crystal & symmetry & expt. & method & result \\
\hline
Mg4Nb2O9 & P-3c1 & a = 5.171 Å (Nb2Mn4O9 type) & BLYP & a-axis length 5.237 Å; length of lattice vector c 14.285 Å \\
Rb3Nb2AsSe11 & Cc & - & optB88-vdW & a-axis length 15.158 Å; b 13.309 Å; length of lattice vector c 10.055 Å; lattice angle β 99.62 degrees \\